First-principles data

With PBEsol, we obtain for LiGa3 (Pm-3m) a density of states within about 0.2 eV of the Fermi level of 0.343 states/eV per atom and a mean Fermi velocity of 12.38 10⁵ m/s.
With PBE, we obtain for WN (P63mc) a lattice constant a of 2.918 Å and a lattice constant c of 6.457 Å.
Calculations on Nb substituting for Zr (site 2 of 2) in Zr3SiO8 (Cmmm) (1 in 6) with HSE06 (remark: doubtful) yield a theoretical widest gap near the Fermi level of 2.051 eV.
With rSCAN, we obtain for AlIn3 (Pm-3m) a theoretical band gap of 0.00 eV.
Calculations on the (11-20) surface of InGaN2 (P3m1) (5.0 Å film) with HSE06@PBE yield an electron affinity of 4.39 eV.
Calculations on the (100) facet of tetragonal Au2Sc (I4/mmm, no. 139) (thickness t = 8.8 Å) with PBEsol yield a theoretical band gap of 0.00 eV.
With PBE+D3(BJ), we obtain for substitutional phosphorus on the tellurium site (P(Te)) (next to 3 In) in trigonal GaInSeTe (P3m1, no. 156) (12.5% P substitution) (remark: doubtful) a net spin moment of the cell of 0.312 μB and a largest spin moment on one atom of 0.021 μB.
With SCAN, we obtain for trigonal In3NPSb (P3m1, no. 156) a density of states within about 0.4 eV of the Fermi level of 0.194 states/eV per atom.
Calculations on rhombohedral N8Si3Zr3 (R3, no. 146) with PBE yield a mean electron mass of 1.08 electron masses.
With LDA, we obtain for substitutional zinc on the aluminum site (Zn(Al)) (site 2 of 3) in trigonal Al3Ga3PSb5 (P3m1, no. 156) (site fraction 1/9) a theoretical gap between filled and empty levels of 0.000 eV.
Calculations on cubic Cl6Rb2ScTl (Fm-3m, no. 225) with PET-OMat-S+D3(BJ) (machine-learned potential) yield an energy of formation of -2.11 eV per atom.
Calculations on the (001) facet of rocksalt OZn (thickness t = 8.5 Å) with HSEsol yield a theoretical smallest direct gap of 3.768 eV. Measurements on bulk OZn (P63mc) find a band gap of 3.35 eV (300 K).
Calculations on a neutral H interstitial in Os (P63/mmc) (36-atom cell) with r²SCAN yield a density of states within about 0.4 eV of the Fermi level of 0.542 states/eV per atom.
With PBEsol, we obtain for a neutral oxygen interstitial defect (O(i)) in monoclinic SiSn (Cm, no. 8) (30-atom host supercell) a largest shift of a host atom of 0.402 Å.
With r2SCAN+rVV10, we obtain for N substituting for O (site 2 of 3) in CrO3 (Ama2) (4.17% N) a net spin moment of the cell of 1 μB and a largest spin moment on one atom of 0.544 μB.
Calculations on a two-dimensional (2D) nanosheet of α-Cl3Mo (1L nanosheet) with PBEsol yield an ionization potential of 5.30 eV.